[PBEsol] CdRh5 [P4/mmm]: incompressibility = 236 GPa
[MACE-MPA-0+D3(BJ) (machine-learned potential)] ordered Ga0.5Al0.5BP2 [Amm2]: incompressibility = 96 GPa
[PBEsol] Ga2IrRu3Ca4Si2 [Fmm2]: incompressibility = 62 GPa
[PET-OMAD-S (machine-learned potential)] B2 YMg [Pm-3m]: incompressibility = 41 GPa; vs lab value: bulk modulus = 42 GPa (Voigt average from measured stiffnesses)
[PBEsol] AlAgAu2 [P4/mmm]: incompressibility = 141 GPa
[PBEsol] Mo3Nb2Ti [Amm2]: incompressibility = 212 GPa
[BLYP] AuSr2P [Fm-3m]: incompressibility = 48 GPa
[HSE06] CuBa2O2F2 [I4/mmm]: incompressibility = 84 GPa
[HSE06] YPtAs [P63mc]: incompressibility = 119 GPa
[PBEsol] Ag2MgSiS4 [I-4]: incompressibility = 67 GPa
[PBEsol] TiCdTeO6 [P312]: incompressibility = 123 GPa
[HISS] V2LuYO8 [I-4m2]: incompressibility = 149 GPa